At the r2SCAN+rVV10 with HSE06 band edges level, a germanium-on-indium antisite (Ge_In) in AgInGeTe4 [I-4, no. 82] shows a ZPL (h⁺ capture at q = 0) of 0.76 eV, a relaxation energy E_rel (hole capture, initial charge 0) of 0.27 eV, an avg. phonon energy (h⁺ capture at q = 0) of 13 meV, a lower bound on the Huang–Rhys factor S for hole capture in charge state 0 of 20.7, a ΔEb (classical, nonradiative hole capture, q = 0) of 0.23 eV and a PL peak position for radiative hole capture by the 0 charge state of 0.50 eV.
At the r²SCAN level, the (100) facet of Mn3AlC [Pm-3m, no. 221] (MnAl-terminated, with Mn2C beneath) shows a work function φ of 4.17 eV.
At the r²SCAN level, the (131) facet of Hf5NbC6 [C2/m, no. 12] (Hf5NbC6-terminated, with Hf5NbC6 beneath) shows an average surface stress (fxx + fyy)/2 (positive in tension) of 3.2 N/m.
At the r2SCAN+rVV10 level, a randomly substituted solid solution of Ge(Se1−xSx)2 (x = 0.25) [Fdd2, no. 43] shows a mean first-shell distance R for Ge–Se pairs of 2.36 Å and a mean first-shell distance R for Ge–S pairs of 2.24 Å.
According to r2SCAN+rVV10 with HSE06 band edges, a phosphorus atom occupying a sulfur lattice site (P_S) in Se2S [C2, no. 5] has an E_ZPL (electron capture, initial charge 0) of 1.23 eV, a Franck–Condon relaxation energy on electron trapping by the 0 charge state of 0.17 eV, a mean phonon energy ħω for electron capture at q = 0 of 23 meV, a Huang–Rhys factor S (lower bound, electron capture, q = 0) of 7.3, a classical barrier height Eb for radiationless electron capture at defect charge 0 of 1.66 eV and a vertical emission energy for radiative electron capture by the 0 state of 1.06 eV.
According to r²SCAN, the (0001) facet of HfIrSn [P-62m, no. 189] (Hf3Ir-terminated, with Ir2Sn3 beneath) has a work function φ of 3.69 eV.
At the r²SCAN level, the (0001) facet of hafnium tin carbide MAX phase (Sn-terminated, with Hf beneath and, on the other side, Hf-terminated, with C beneath) shows an average surface energy of 1.91 J/m² and a directionally averaged mean tensile surface stress f of 2.4 N/m.
According to r²SCAN, the (11-2) facet of CaCr(PO4)2 [C2/m, no. 12] (O-terminated, with O beneath, from the bulk band edges) has an ionisation energy of 7.62 eV.